Simulation summary

[MS1] TaAlCu4 (No. 216): calculated band gap = 0.00 eV
[HSE06] GaAlIn2As2PSb (No. 6): calculated band gap = 0.39 eV
[r2SCANh] Cu2CdGeSe3S (No. 1): calculated band gap = 1.01 eV
[optB88-vdW] SnCdS2 (No. 5): calculated band gap = 0.75 eV